Calculated properties

We ran DFT (PBEsol) on YScInN₃ (Imm2) (+5.4% shear, axes [001] and [100]) (remark: without LO-TO splitting) and found that its ω_max(Γ) is 564 1/cm.
When In3B5N8 (Pmm2) is calculated with rev-vdW-DF2, the CBM effective mass is 0.25 m₀.
When GaBNAs (P-6m2) (-1% uniaxial strain parallel to [11-20]) is calculated with HSE06@PBE, the calculated Eg is 1.0 eV.
When ordered Sc₀.₅Ga₀.₅N (I4₁/amd) is calculated with MACE-MPA-0 (machine-learned potential), the ΔE relative to R-3m is 25.61 meV/atom.